Calculated properties

With PBE, we obtain for Ge6PbSi5 (space group P3m1) (uniaxially strained by +2% along [0001]) a density of electronic states g(E) within roughly 0.4 eV on either side of the Fermi level of 0.143 states/eV per atom, a ΔE vs. the undeformed cell of 2.803 meV/atom and an axial stress under uniaxial loading (tensile positive) of 2.071 GPa. Calculations on Ba3Nb2O9Zr (space group P4/mmm) with PBE yield a density of electronic states g(E) within roughly 0.4 eV on either side of the Fermi level of 0.178 states/eV per atom. Calculations on Al10MoW (space group P312) with PBE yield a density of electronic states g(E) within roughly 0.4 eV on either side of the Fermi level of 0.183 states/eV per atom. Calculations on FeH2Zr (space group Cmcm) with PBEsol yield a density of electronic states g(E) within roughly 0.4 eV on either side of the Fermi level of 0.487 states/eV per atom and a largest local magnetic moment (spin contribution) of 1.553 μ_B. Calculations on CaHf4O8 (space group R-3m) with r2SCAN yield a density of electronic states g(E) within roughly 0.4 eV on either side of the Fermi level of 0.288 states/eV per atom. With PW91, we obtain for Ba4Bi3 (space group I-43d) (ε_biax = -1.5% in the (111) plane) (remark: doubtful) a density of electronic states g(E) within roughly 0.4 eV on either side of the Fermi level of 0.602 states/eV per atom. With PBEsol, we obtain for NiSi8Ti7 (space group Cm) (biaxially strained by +1.6% in the (100) plane, cell otherwise fixed) a density of electronic states g(E) within roughly 0.4 eV on either side of the Fermi level of 0.535 states/eV per atom, a ΔE vs. the undeformed cell of 7.243 meV/atom and a mean in-plane stress (negative in compression) of 5.139 GPa. With LDA, we obtain for antiperovskite Co4N (nonmagnetic calculation) a density of electronic states g(E) within roughly 0.4 eV on either side of the Fermi level of 2.203 states/eV per atom. Calculations on W4Mo3N7 (space group P-6m2) (P-6m2 order with 21% unlike pairs) with r2SCAN yield a density of electronic states g(E) within roughly 0.4 eV on either side of the Fermi level of 0.540 states/eV per atom. Calculations on AgHf2 (space group Fmmm) with PBE yield a density of electronic states g(E) within roughly 0.4 eV on either side of the Fermi level of 0.507 states/eV per atom. Calculations on thiospinel CuIr2S4 (space group Fd-3m) with rVV10 (remark: doubtful) yield a density of electronic states g(E) within roughly 0.4 eV on either side of the Fermi level of 0.506 states/eV per atom. With PBE, we obtain for Pd3Ni4 (space group R-3m) (spins ferromagnetic) a density of electronic states g(E) within roughly 0.4 eV on either side of the Fermi level of 1.542 states/eV per atom, a spin polarization near E_F of -52.57 % and a largest local magnetic moment (spin contribution) of 0.754 μ_B.